| Crystal | Space group | Case | Method | Remark | Result |
|---|---|---|---|---|---|
| VWNbO6 | Cm | - | PET-OMat-S (machine-learned potential) | doubtful: it relaxed to a cell whose proportions differ from the given one's by over 8% | mean atomic volume 13 Å3/atom |
| B2 RhAl | Pm-3m, No. 221 | - | PBE | - | density of states N(E) averaged over approximately E_F ± 0.2 eV 0.297 states/eV per atom; ⟨v_F⟩ 5.397 10⁵ m/s |
| Pb2ZrNbO6 | I4mm, No. 107 | - | SevenNet-l3i5 (machine-learned potential) | - | E_f -2.2 eV per atom |
| AgAl3 | Cmmm, No. 65 | - | PBEsol | - | mean atomic volume 16 Å3/atom |
| SnSi4Ge11 | Pm, No. 6 | - | r²SCAN | - | E_f 0.0 eV per atom |
| cubic HfO2 | Fm-3m, No. 225 | - | AM05 | - | directional harmonic mean hole mass ⟨1/m_h*⟩⁻¹ 0.708 m₀ |
| TiMoS3Se | P3m1 | - | LDA | doubtful | density of states N(E) averaged over approximately E_F ± 0.2 eV 0.267 states/eV per atom |
| TiSnS3Se | P3m1, No. 156 | +1.6% isotropic strain within the (0001) plane | MACE-MPA-0+D3(BJ) (machine-learned potential) | without LO-TO splitting | top zone-centre optical mode 344 cm⁻¹ |
| ZnSiN2 | P-6m2, No. 187 | - | PBE+D3(BJ) | - | softest optical mode frequency at q = 0 (negative if unstable) -224.0 cm⁻¹ |
| Ge2Si3 | Imm2, No. 44 | - | PET-OMAD-S (machine-learned potential) | - | mean atomic volume 21 Å3/atom |
| In2PAs | P-4m2, No. 115 | - | PBEsol | - | cell parameter a 4.223 angstrom; unit-cell parameter c 5.969 angstrom; ρ_calc 5.233 g cm⁻³; mean nearest-neighbour distance 2.572 angstrom; shortest bond length from In to its first coordination sphere 2.558 angstrom; d_max from In to its first coordination shell 2.615 angstrom |
| AlTaSe4 | I41md, No. 109 | - | SevenNet-0 (machine-learned potential) | - | mean atomic volume 24 Å3/atom |